| compound | space group | system | functional | remark | result | measured |
|---|---|---|---|---|---|---|
| tetragonal lanthanum dicarbide | I4/mmm | La-site Ce, 1 out of 8 | LAK | doubtful | density of states within about 0.4 eV of the Fermi level 0.577 states/eV per atom | - |
| TiHfCN | R3m | (11-20) surface, 9.5 Å film | r²SCAN+SOC | doubtful: it includes the strain energy of another functional's geometry | surface energy 3.3 J/m² | - |
| Hf3CN2 | P6322 | N-site Se (site 1 of 2), x_Se = 8.33% | optB88-vdW | - | density of states within about 0.4 eV of the Fermi level 0.263 states/eV per atom | - |
| Ga2NAs (11-20) surface | P3m1 | 7.1 Å slab | PET-OMat-S (machine-learned potential) | - | surface energy 0.0 J/m² | - |
| WMo | P21/m | (001) surface, 20.7 Å film | LDA | - | density of states within about 0.2 eV of the Fermi level 0.630 states/eV per atom | - |
| Ge2Si (100) surface | Imma | 5.9 Å thick hydrogen-passivated film | LDA | doubtful: it includes the strain energy of another functional's geometry | surface energy relative to the bulk and H2 molecules 0.102 J/m² | - |
| rutile GeO2 | P42/mnm | neutral Ge vacancy, 24-atom cell | PBEsol+D3(BJ) | doubtful: the moment doesn't fit the electron count, so bands are partly filled on this k-mesh | net spin moment of the cell 3.757 μB; largest spin moment on one atom 0.359 μB | - |
| C16 RhZr2 (101) surface | - | 10.5 Å slab | GGA-PBEsol | - | surface energy 1.9 J/m² | - |
| NiCu | P4/mmm | - | GGA-PBE | doubtful: it includes the strain energy of another functional's geometry | energy of formation 0.0 eV per atom | - |
| zinc telluride | - | - | HSE | - | calculated band gap 2.5 eV | band gap 2.3 eV (zincblende) |
| ordered InSb0.5As0.25P0.25 | P-42m | - | PBE+D3(BJ) | doubtful | elastic Debye temperature 194.5 K | - |
| ordered Hf0.4Zr0.6N | C2/m | neutral N vacancy defect (site 3 of 3), 30-atom simulation cell, with respect to the elemental phases | revTPSS | doubtful: it includes the strain energy of another functional's geometry | defect formation energy 3.4 eV | - |
| ordered Ga0.2Al0.8P (100) surface | Imm2 | 7.8 Å slab | PBE+D3(BJ) | - | ionization potential 5.7 eV | - |
| ordered Ag5PS4I0.5Cl1.5 | Cm | - | GGA-PBEsol | - | hole mass (harmonic mean over directions) 1.089 m_e; energy of mixing from Ag5PS4I2 and Ag5PS4Cl2 in the Amm2 structure -1.484 meV/atom | - |
| Sn2CuPt (11-20) surface | P-3m1 | 6.2 Å slab | GGA-PBEsol | - | mean distance to the nearest neighbour 2.623 Å; distance between the film's outermost nuclei 4.002 Å; shortest distance between two atoms 2.614 Å | - |
| PbSnZr2Sr4O12 | P4/m | - | SevenNet-0 (machine-learned potential) | - | highest zone-centre vibration of the computed cell 754.9 cm⁻¹ | - |